Ti3Cu4 (I4/mmm), Cd substituting for Ti (10-fold site), 1 in 15
functional: PBEsol
average DOS within approximately ±0.4 eV of the Fermi level: 0.555 states/eV per atom
net spin magnetic moment per cell: 0.000 Bohr magnetons
highest spin magnetic moment among all atomic sites: 0.000 Bohr magnetons

Na2MnSiO4 (Pc, no. 7), neutral Mn_i, calculated in a cell of 32 atoms
functional: PBEsol
net spin magnetic moment per cell: 23.07 Bohr magnetons
highest spin magnetic moment among all atomic sites: 4.000 Bohr magnetons

RbHS(010) surface (P21/m, no. 11), 5.0 Å slab
functional: PET-MAD-S 1.6+D3(BJ) (machine-learned potential)
surface energy σ: 0.31 J/m2

Sc2Zn2Al(100) surface (P4/mbm, no. 127), 10.1 Å slab
functional: r2SCAN
mean nearest-neighbor separation: 2.646 Å
geometric slab thickness excluding atomic radii: 8.737 Å
min. internuclear distance: 2.476 Å

C49 HfSi2 (Cmcm)
functional: PBEsol
average DOS within approximately ±0.4 eV of the Fermi level: 0.266 states/eV per atom

Nb2FePd(110) surface (P4/mmm, no. 123), 4.0 Å slab
functional: PBEsol
average DOS within approximately ±0.2 eV of the Fermi level: 1.112 states/eV per atom

Fe2O3 (R-3c), F substituting for O, 16.7% F
functional: LDA
average DOS within approximately ±0.4 eV of the Fermi level: 1.071 states/eV per atom
spin polarization P close to the Fermi level: -30.60 %
highest spin magnetic moment among all atomic sites: 3.633 Bohr magnetons

Cu2Si(10-10) surface (P-62m, no. 189), 9.9 Å slab
functional: HSE06
workfunction: 4.65 eV

WAlO4 (C2/m), (110) surface, 9.7 Å film
functional: r2SCAN
CBM depth below vacuum: 4.24 eV

BaMgAsF(100) surface (P4/nmm, no. 129), 13.1 Å slab
functional: HSE06
surface energy σ: 0.76 J/m2

SnSb2Te4 (R-3m, no. 166), Co_Sn, 1 of 4 replaced
functional: r2SCAN
remark: doubtful: the moment doesn't fit the electron count, so bands are partly filled on this k-mesh
net spin magnetic moment per cell: 2.406 Bohr magnetons
highest spin magnetic moment among all atomic sites: 1.974 Bohr magnetons

BaCoTe2O8(100) surface (C2/m, no. 12), 12.7 Å slab
functional: r2SCAN
surface energy σ: 0.40 J/m2

CrWCN (P3m1, no. 156)
functional: PBEsol+SOC
average DOS within approximately ±0.2 eV of the Fermi level: 0.512 states/eV per atom

CaLaY2Ru (P4/mmm, no. 123)
functional: PBEsol
average DOS within approximately ±0.4 eV of the Fermi level: 1.077 states/eV per atom

ScIr2In (P4/mmm, no. 123), neutral v_Sc, calculated in a cell of 32 atoms
functional: r2SCAN
average outward displacement of the defect's nearest neighbors: -0.031 Å
maximum host-atom displacement: 0.102 Å

Mg3Zn4O7 (C2/m), neutral O vacancy (next to 6 Zn), 28-atom cell
functional: HSE06
theoretical widest gap in the density of states around EF: 2.456 eV
theoretical energy separation between the highest filled and lowest empty states: 2.456 eV